DFT results

Formula; Space group; Case; Functional; Remark; Result
a single Al adatom on bare RuAl(110); -; -; transition-state theory on r2SCAN+rVV10 with rev-vdW-DF2's prefactor; "this method missed its lab check on barriers; the program warned about an electronic state; the slab's magnetism may be an artefact"; "k_hop,2 per path, second-easiest direction (T = 25 °C) 1.7e-05 s⁻¹; k_hop,2 per path, second-easiest direction (T = 100 °C) 0.060 s⁻¹; k_hop,2 per path, second-easiest direction (T = 250 °C) 670 s⁻¹; k_hop,2 per path, second-easiest direction (T = 400 °C) 120000 s⁻¹"
amorphous InGaZnO4 quenched at 3 K/ps; -; "O atom (bonded to 1 In, 1 Ga and 2 Zn; 2.49 Å from the defect) at an O vacancy holding two H (charge +2; as one H on metal and a hydroxyl; the missing O was bonded to 3 Ga; nearest metals Ga at 1.6 Å, Ga at 2.1 Å, Ga at 2.7 Å, Ga at 2.9 Å and In at 3.4 Å)"; r²SCAN; "such values missed their lab check; a learned potential made the glass; includes a lasting rearrangement of the glass"; "¹⁷O NMR quadrupolar coupling parameter C_Q -3.62 MHz; electric-field-gradient (EFG) asymmetry η 0.51"
isolated system of one neutral potassium atom and one neutral bromine atom; -; lowest electronic state found, classical scattering, repulsive part of the potential, K projectile on a stationary Br target, lab-frame energy; scalar-relativistic r2SCAN; not checked against measurements; "nuclear stopping cross-section εn at an incident energy of 149 eV 278 eV Å²; nuclear stopping cross-section εn at an incident energy of 447 eV 481 eV Å²; nuclear stopping cross-section εn at an incident energy of 1489 eV 766 eV Å²; nuclear stopping cross-section εn at an incident energy of 4468 eV 1120 eV Å²"
amorphous Ga2O3 (a-Ga2O3); -; "O atom (bonded to 3 Ga; 3.67 Å from the defect) at an O vacancy (charge +2; the missing O was bonded to 3 Ga; nearest metals Ga at 2.0 Å, Ga at 2.1 Å, Ga at 2.7 Å, Ga at 3.0 Å and Ga at 3.0 Å)"; LAK on r2SCAN geometries; "such values missed their lab check; a learned potential made the glass"; ¹⁷O NMR quadrupolar coupling parameter C_Q 2.79 MHz
nickel monoaluminide; Pm-3m, No. 221; [010]-oriented step edge on the aluminum-terminated (100) face, stepped (201) surface, terraces 5.7 Å across, non-reconstructed one-layer step, edge termination of second-lowest PBEsol formation energy with chemical potentials halfway between their limits, most undercoordinated atom Al (6 neighbors), Al-enriched by 0.5 atoms per repeat length compared with bulk and terraces; GGA-PBEsol; such dipoles came out smaller than the few measured ones; step dipole moment per repeat unit (positive when it reduces the work function) -0.197 D
MgF2 (110) surface; -; reaction MgBr2* → Mg vacancy + MgBr2(g) at a top Mg atom (originally bonded to 5 F), surface area of 1.58 nm² per cell; RPBE//r2SCAN+rVV10; "not checked against measurements; a state may be metastable"; desorption energy (E_des) of the etch product 1.95 eV
solution equilibrium [Hf(OH)6]^2- + C2H2O4 <=> [Hf(C2O4)(OH)4]^2- + 2 H2O with water as the solvent; -; ligand, in any protonation state: oxalate; ωB97M-V/SMD//B3LYP-D4 with 12 explicit outer waters; "not checked against measurements, and ωB97M-V/SMD's mean absolute error on binding constants is 1.8 log units; a structure keeps a stray imaginary mode"; "logarithm of the equilibrium constant (log_10 K) at 25 °C 15.8; standard reaction free energy ΔG° at 25 °C -90.3 kJ/mol"
monoclinic HfO2; P21/c; Mo on Hf's site, charge 0, spin 1, about C1 symmetry, nucleus: Hf with 7 O at 2.05 to 2.25 Å, 3.42 Å from the atom with the most spin; HSE; "hardly checked against measurements for such a metal; the isotropic part lacks core polarization"; "¹⁷⁷Hf HFC principal value Aii (lowest in magnitude) 6.35 MHz; ¹⁷⁷Hf principal hyperfine coupling constant (middle by magnitude) 6.74 MHz; ¹⁷⁷Hf HFC principal value Aii (greatest in magnitude) 7.46 MHz"
non-crystalline In–Ga–Zn oxide with [In]:[Ga]:[Zn] = 2:2:1; -; "Zn atom (bonded to 4 O; 3.21 Å from the defect) at interstitial H (charge -1; as H on metal; nearest metals In at 1.7 Å, Ga at 2.5 Å, Ga at 2.6 Å, Zn at 3.2 Å and Ga at 3.3 Å)"; r²SCAN; "not checked against measurements; a learned potential made the glass; usually not the lowest form at this charge; includes a lasting rearrangement of the glass; without the cell's charged background, about 0.2 eV higher per unit of positive charge; with the core hole its sign may differ"; "initial-state Zn 1s core-level shift (CLS) from the mean Zn binding energy in the defect-free film 0.16 eV; Zn 1s binding energy shift without final-state effects, relative to the same atom in the absence of the defect 0.01 eV"
amorphous SiO2 with 4.1 OH per nm²; -; "band of the symmetric Si-C stretch of CH3 bonded to Si (mixed with the motion of the slab's own bonds; one mode per cell) at the reacting site after the step O-H* + SiMe3(OEt) → O-SiMe3* + EtOH, 1.5 nm² cell"; r2SCAN+rVV10; "one small patch, and a learned potential made the glass; the product may have lower forms; less sure, as it couples to atoms that were held"; relative weight of the specified vibration in the band 48 %
F–Si(100)(2×1) with one Si–F bond per dimer atom; -; "surface Si atom (bonded to 3 Si, and to C of the adsorbate; 1.5 Å below the adsorbate-free surface's top heavy atom) beside reacted AlMe3 (split into C2H6AlF (with F from the slab, on F) and CH3 (on Si)), surface concentration Γ = 0.85 nm⁻²"; r2SCAN on r2SCAN+rVV10 geometries; other products may be lower; "ground-state QTAIM charge of Si 0.84 e; Bader charge on Si in the core-hole state, including the charge of the hole -0.68 e"
clean (110) facet of Mo; -; "tetrakis(dimethylamido)molybdenum adsorbed on a full inhibitor layer of acetic acid (bound by AcOH → C2H3O* + O* + ½ H2; 3.9 per nm²), less one molecule per cell,, A = 1.54 nm² per cell"; optB88-vdW//r2SCAN+rVV10; "not checked against measurements; its electronic state is in doubt; the adsorbed precursor is ionized, so this holds only at about one per cell"; energy change on adsorption of the intact molecule (negative if bound) -1.76 eV
[Mg(H3SiO4)(H2O)5]⁺ cation in water; -; "octahedral, singlet, ligand bound by 1 O, protonated at O ×3; ligand, in any protonation state: silicate"; ωB97M-V/SMD//B3LYP-D4 with no outer waters; -; "IAO charge on Mg 1.66 e; total IAO charge on coordinated H3SiO4 -0.82 e; ⟨q_IAO⟩ of the H₂O ligands 0.03 e; IAO partial charge of the most positively charged hydrogen atom 0.432 e"
one Ga atom on a free-standing trigonal-prismatic (1H) WS2 monolayer missing one S atom from its upper face; -; landing site when arriving from above, periodic 80-atom sheet; HSE06+rVV10 on r2SCAN+rVV10 geometries; -; "HOMO energy relative to the vacuum level on the atom's side -5.34 eV; lowest unoccupied eigenvalue aligned to the electrostatic vacuum potential on the atom's side -4.39 eV"
gas-phase reaction W(NtBu)2H2 → W(NtBu)2H + H; -; -; ωB97M(2)//PBE0-D3(BJ); not checked against measurements; bond strength as the dissociation enthalpy at T = 298 K 342.6 kJ/mol
Al2O3 on GaN(0001); -; "O atom (bonded to 3 Al at 1.72 to 1.85 Å; 4.4 Å from the defect's centre; 5.1 Å into the amorphous Al2O3 from the interface at the Ga face (0001) of GaN) at an O vacancy (charge +2; 3.6 Å into the amorphous Al2O3 from the interface at the Ga face (0001) of GaN) in a stack"; HSE06 ΔSCF; "atoms' shifts narrowly missed their lab check; one small model of the interface; the glass has partly ordered; includes a wider rearrangement of the stack"; O 1s binding energy shift with respect to the same atom without the defect 0.93 eV
N(CH3)2 overlayer on CoSi(100) with both Co and Si exposed; -; in-plane cell area 1.17 nm²; RPBE//rev-vdW-DF2; "not checked against measurements; the surface itself rearranges; a forced packing, past saturation"; adlayer energy of formation normalized per adsorbate, 6.8 adsorbates per nm², reference gases CH4, NH3 and H2 3.78 eV
gaseous VOF⁻; -; quartet, anion of: fluorooxovanadium; PBE0-D3(BJ)//ωB97X-D3(BJ); the doublet is spin-contaminated, so the true gap may differ much; change in electronic energy from quartet to doublet 0.52 eV
W(110) with 3.5 F per nm² on its terrace; -; etch step *WOF + *F → WOF2(g) (the W is an adatom, and takes F from the terrace), 1.13 nm² cell; rev-vdW-DF2//r2SCAN+rVV10; not checked against measurements; ΔE_rxn before desorption of the products 0.51 eV
zinc-blende Si0.5Ge0.5; F-43m, No. 216; C interstitial, ordered alloy, lowest-energy configuration for each charge state; DD-r2SCAN; not checked against measurements; "relaxation volume in charge state 0 9.6 Å3; lowest (most negative or least positive) strain derivative of the formation energy among defect orientations, (001) biaxial tension, q = 0 -155 meV/%; biaxial strain coefficient of the defect formation energy ((001) plane, tensile positive), highest value over all orientations, charge state 0 108 meV/%; minimum ∂E_form/∂ε over orientations, uniaxial tension along [110] with lateral relaxation, charge state 0 -75 meV/%; strain derivative of the defect formation energy for uniaxial stress along [110] (tensile strain positive), charge state 0, maximum over defect orientations 105 meV/%"
gaseous N,N'-diisopropylformamidine (HiPr-fmd); -; N atom (bonded to 2 C), single molecule in vacuum; HSE06 ΔSCF on r2SCAN+rVV10 geometries; -; "N 1s ionization potential (IP, relative to vacuum, aligned to one experimental line) 403.09 eV; N 1s chemical shift referenced to the nitrogen atom bonded to 3 H in the free NH3 molecule -2.43 eV"
V_O with NH added, near the amorphous Al2O3/amorphous InGaZnO4 interface; -; distance from interface 2 into the amorphous InGaZnO4: 0.7 Å; HISS; "one site in one model; a metastable level in HSE06; the passivant doesn't stay bonded at the defect; includes a wider rearrangement of the stack; an unsure charge correction; the same calculation in HSE06 missed its lab check"; "+4/+3 trap level above the valence band edge of amorphous InGaZnO4 1.00 eV; +3/+2 trap level above the valence band edge of amorphous InGaZnO4 1.06 eV"
atomic silicon overlayer on the copper (111) surface; -; in-plane cell area 0.9 nm²; rev-vdW-DF2; at best metastable in rev-vdW-DF2; "mean formation energy per adsorbate at 15.5 per nm², against SiH4(g) and H2(g) -0.25 eV; mean formation energy per adsorbate at 16.6 per nm², against SiH4(g) and H2(g) -0.17 eV; mean formation energy per adsorbate at 17.7 per nm², against SiH4(g) and H2(g) -0.06 eV"
Si3N4 on the polar faces of Al0.25Ga0.75N; -; "N atom (bonded to 1 Al at 1.81 Å and 2 Ga at 1.85 Å; 3.7 Å from the defect's centre; 1.0 Å into the Al0.25Ga0.75N from the interface at the N face (000-1) of Al0.25Ga0.75N) at an N vacancy (charge -1; 2.3 Å into the amorphous Si3N4 from the interface at the N face (000-1) of Al0.25Ga0.75N) in a stack"; HSE06 ΔSCF; "atoms' shifts narrowly missed their lab check; one small model of the interface; includes a wider rearrangement of the stack; a bond of the stack has broken"; N 1s binding energy shift with respect to the same atom without the defect -2.78 eV
vacuum-separated Hf0.5Zr0.5O2 (100) slab containing 8 cation planes and constructed from the tetragonal structure (space group P42/nmc); -; indexed with a = 3.6 Å, b = 3.6 Å, c = 5.2 Å, alternating Hf/Zr planes, -1.5% in-plane biaxial strain, unpassivated; r2SCAN+rVV10; "not checked against measurements; the film left that phase as it relaxed, and what it became depends on the search"; "mean bond length in cation plane 1 from each surface, averaged over both sides 2.101 Å; mean bond length in cation plane 2 from each surface, averaged over both sides 2.129 Å; mean bond length in cation plane 3 from each surface, averaged over both sides 2.114 Å; mean bond length in cation plane 4 from each surface, averaged over both sides 2.123 Å"
monoclinic (P21/c) HfO2 with Gd on 6.25% of the cation sites and compensating vacancies on 1.56% of the O sites; -; clamped to the polar phase's (111) plane at +3% biaxial strain, in its own lowest orientation, one quasi-random Hf30Gd2O63 cell; r2SCAN+rVV10; -; "average Born effective charge of Gd 3.94 e; average Born effective charge of Hf 5.12 e; average Born effective charge of O -2.56 e"
the aqueous half-reaction [MoOCl(OH)2(H2O)2] + H⁺ + e⁻ ⇌ [MoCl(OH)3(H2O)2]; -; -; r2SCAN-D4/SMD//B3LYP-D4 with no outer waters; "the same calculation in ωB97M-V/SMD missed its lab check; the method's mean absolute error on like measurements is 0.26 V"; E⁰ vs. standard hydrogen electrode -0.44 V
amorphous Al2O3 surface with an OH density of 7.2 nm⁻²; -; reaction PH2(tBu) → PH(tBu)* + H* (PH2(tBu) = (tert-butyl)phosphine), A = 1.11 nm² per cell; optB88-vdW//r2SCAN+rVV10; "r2SCAN+rVV10 missed its lab check on barriers; one patch of a glass that a learned potential made; the slab has a lower form"; "activation barrier from the adsorbed state 2.48 eV; ΔE‡ relative to the separated reactants 1.46 eV"
MeCHO adsorbed on amorphous Si2N2O with 1.7 NH2, 3.4 OH and 3.4 NH per nm²; -; coverage 0.85 per nm², reacted: C2H6NO (with NH2 from the surface, on Si); r2SCAN+rVV10; "not checked against measurements; one small patch, and a learned potential made the glass; the surface is metastable, as it has a lower form; other products may be lower"; E_ads for reactive adsorption from the gas phase (negative if exothermic) -1.35 eV
gas-phase dissociation HfCpBr2⁻ → HfBr2⁻ + Cp; -; -; ωB97M-V//ωB97X-D3(BJ); "not checked against measurements; a ground state's spin is unsure"; 0 K dissociation energy 4.07 eV
gas-phase ion-pair formation e⁻ + ZrCp2Me2 → ZrCpMe2⁺ + Cp⁻ + e⁻; -; -; r2SCAN-D4//ωB97X-D3(BJ); not checked against measurements; reaction threshold energy from thermochemistry at 0 K 8.30 eV
amorphous In2O3 (a-In2O3); -; O atom (neighbours In at 2.08 Å (which has 5 O), In at 2.18 Å (6 O), In at 2.20 Å (5 O)), non-defective cell, melt-quench realization 1, spectrum broadened by 1 eV, photon energies calibrated using the experimental ZnO peak; r2SCAN with a full core hole; "not checked against measurements; a learned potential made the glass"; "O K-edge absorption cross section at the 1st of 2 peaks 1.14 Mb; O K-edge XANES peak height (absolute cross section, 2nd of 2 peaks) 0.59 Mb"